Calculated properties

Sn3SiO8 (P2, no. 3), ε = +3% along [100], all other strain components zero by rigid-ion Morse (force field) => strain energy per atom 9.781 meV atom⁻¹, axial stress under uniaxial loading (tensile positive) 9.362 GPa
alpha-gallia, ε_biax = +1% in the (0001) plane by GFN1-xTB (tight binding) => strain energy per atom 1.924 meV atom⁻¹, mean biaxial stress (tension positive) 2.871 GPa
CuNiSe2 (P3m1, no. 156), ε_biax = -1% in the (0001) plane by PET-OMat-S (machine-learned potential) => strain energy per atom 1.711 meV atom⁻¹, mean biaxial stress (tension positive) -1.453 GPa
Pb4SnS4Te (R3m, no. 160), +4.5% [010] uniaxial strain by LDA => strain energy per atom 10.15 meV atom⁻¹, axial stress under uniaxial loading (tensile positive) 2.810 GPa
Cd2SeTe (P3m1, no. 156), +3% (0001) biaxial strain, out-of-plane dimension fixed by PET-MAD-S 1.6 (machine-learned potential) => strain energy per atom 15.87 meV atom⁻¹, mean biaxial stress (tension positive) 2.490 GPa
Co2PtNi (Cmmm, no. 65), -1.5% [001] uniaxial strain by EAM (force field) => strain energy per atom 1.463 meV atom⁻¹, axial stress under uniaxial loading (tensile positive) -2.646 GPa
In2PAs (Cm, no. 8), -1% [100] uniaxial strain by MACE-MPA-0 (machine-learned potential) => strain energy per atom 0.565 meV atom⁻¹, axial stress under uniaxial loading (tensile positive) -0.658 GPa
PdNi (R-3m, no. 166), -0.5% [11-20] uniaxial strain by MEAM (force field) => strain energy per atom 0.187 meV atom⁻¹, axial stress under uniaxial loading (tensile positive) -0.922 GPa
Ruddlesden–Popper Sr3Ti2O7 (I4/mmm, no. 139), ε_biax = +1% in the (001) plane by PET-OMAD-S (machine-learned potential) => strain energy per atom 2.352 meV atom⁻¹, mean biaxial stress (tension positive) 2.802 GPa
Sn3Ge4Si3 (Cm), +3% biaxial strain in the (11-20) plane, other dimensions held by r²SCAN => strain energy per atom 20.46 meV atom⁻¹, mean biaxial stress (tension positive) 4.208 GPa
dicalcium ruthenate (Cmce, no. 64), +1.5% [010] uniaxial strain by SevenNet-0 (machine-learned potential) => strain energy per atom 0.660 meV atom⁻¹, axial stress under uniaxial loading (tensile positive) 1.095 GPa
SiGe (P3m1, no. 156), ε_biax = +1% in the (10-10) plane by PET-MAD-S 1.6 (machine-learned potential) => strain energy per atom 2.412 meV atom⁻¹, mean biaxial stress (tension positive) 1.659 GPa
In2ScGa2AlN6 (Cm, no. 8), -0.5% [001] uniaxial strain by MACE-MPA-0 (machine-learned potential) => strain energy per atom 0.163 meV atom⁻¹, axial stress under uniaxial loading (tensile positive) -0.785 GPa
Ga2PSb (R3m, no. 160), -3.6% (11-20) biaxial strain, out-of-plane dimension fixed by PET-MAD-S 1.6 (machine-learned potential) => strain energy per atom 33.36 meV atom⁻¹, mean biaxial stress (tension positive) -6.543 GPa
rhombohedral Sb (R-3m), -0.75% uniaxial strain along [0001] by PBEsol => strain energy per atom 0.380 meV atom⁻¹, axial stress under uniaxial loading (tensile positive) -0.311 GPa
MgPb2S2Se (Immm, no. 71), ε_biax = -1.2% in the (001) plane by revPBE => strain energy per atom 2.307 meV atom⁻¹, mean biaxial stress (tension positive) -1.191 GPa